According to HSE06 on r²SCAN geometries, an O atom (neighbours Zn at 1.87 Å (which has 3 O), Zn at 2.02 Å (4 O), In at 2.13 Å (6 O); 2.38 Å from the defect) with the most spin in its sphere at interstitial H (charge 0; as H on metal; nearest metals Zn at 1.7 Å, Zn at 1.8 Å, Ga at 2.6 Å, Ga at 3.3 Å and Zn at 3.3 Å) in low-density amorphous InGaZnO₄ (5.53 g/cm³) (remark: a learned potential made the glass; this form is never the stable one in HSE06) has a s-channel spin population in the atom's projector augmented-wave sphere of 0.007 electrons and a n_p↑ − n_p↓ within the atomic PAW sphere of 0.312 electrons.